borophosphosilicate glass (Si$_{28}$B$_6$P$_4$O$_{75}$, B:P:Si = 3:2:14), reaction P=O + H2 → P(H)-OH of one molecule with one P=O bond, at one 1.45 Å bond picked as typical, with the attacked P bonded to O at 1.45, O at 1.57, O at 1.57 and O at 1.58 Å, and the double bond's O to 1 P, with the molecule beside it, before it reacts by r2SCAN+rVV10 (remark: the glass is a bond-switching model) -> distance from the attacked P to the double bond's O 1.45 angstrom, d(P–H) between the attacked atom and the attacking atom from the molecule 3.34 angstrom, H(attacking)–H(transferred) distance 0.75 angstrom, O–H separation, O of the double bond to the transferred H 2.47 angstrom